| Compound | Space group | System | Theory | Remark | Result |
|---|---|---|---|---|---|
| MgZn3SeTe3 | Pmm2, No. 25 | - | PBEsol | doubtful | reciprocal of the direction-averaged inverse hole effective mass 0.242 m_e |
| Rb4PtAs2 | R-3m | (11-20) surface, 14.5 Å film | r2SCAN+SOC | - | VBM depth below vacuum 2.19 eV |
| MoPd12 | Im-3, No. 204 | (001) facet, 7.3 Å thin film | HSE06 | - | calculated band gap Eg 0.00 eV |
| Pd5Ag4Zn | P4/mmm, No. 123 | (110) facet, 6.0 Å thin film | PBEsol | - | workfunction 4.95 eV |
| Pt5Cu3 | P1, No. 1 | V_Pt^{0} (site 4 of 5), 24-atom simulation cell | PBEsol | - | mean density of states in a window of roughly ±0.4 eV centred on EF 0.899 states/eV per atom |
| Ta3W2Mo | P3m1 | (11-20) surface, 9.1 Å film | r2SCAN | doubtful | mean density of states in a window of roughly ±0.2 eV centred on EF 0.758 states/eV per atom |
| diphosphorus trisulfide | Pmn2_1, No. 31 | - | HSEsol | - | calculated largest gap near EF 3.237 eV; calculated energy gap between occupied and unoccupied states 3.237 eV |
| Sc2PtRh7In6 | Pm, No. 6 | - | HSEsol | doubtful: it includes the strain energy of another functional's geometry | alloy formation enthalpy from the R-3m parent compounds ScRh4In3 and ScPt4In3 7.886 meV/atom |
| HfZrN2 | C2/m | - | r2SCAN | - | lattice constant a 12.19 Å; cell parameter along the b axis 3.161 Å; unit-cell edge length c 5.477 Å; density ρ 10.48 g/cc; avg. NN distance rNN 2.263 Å; angle between the a and c axes of the conventional cell 116.7 ° |
| Zr8Al4CN3 | P-3m1, No. 164 | P_N (site 2 of 2), 1-in-9 replacement | LDA | - | mean density of states in a window of roughly ±0.4 eV centred on EF 0.379 states/eV per atom |
| RbZnI3 | C2/m | (001) surface, 11.7 Å film | HSE06 | - | avg. NN distance rNN 2.828 Å; film thickness t from the outermost nuclear positions 9.076 Å; minimum atomic pair distance r_min 2.565 Å |
| MgPtSn | P-62m, No. 189 | (10-10) facet, 10.7 Å thin film | r2SCAN | - | E_surf 1.18 J/m² |
| BaCaC2O6 | P2_1/m, No. 11 | - | HISS | - | calculated band gap Eg 7.69 eV |
| LiZn2GaS4 | I-42m, No. 121 | Cd_Zn, 1-in-8 replacement | HSE06 | - | calculated largest gap near EF 3.639 eV; calculated energy gap between occupied and unoccupied states 3.639 eV |
| Ba2Sc2Sb2P | I4/mmm, No. 139 | (100) facet, 9.8 Å thin film | r2SCAN | - | calculated band gap Eg 0.00 eV |
| MgZrTiO5 | Cmc2_1, No. 36 | Sc_Ti, 1-in-6 replacement | r2SCAN | - | lattice constant a 3.848 Å; cell parameter along the b axis 10.10 Å; unit-cell edge length c 10.31 Å; avg. dopant–NN distance (6 neighbors) 2.110 Å; ΔV/V (per-atom volumes) 1.179 % |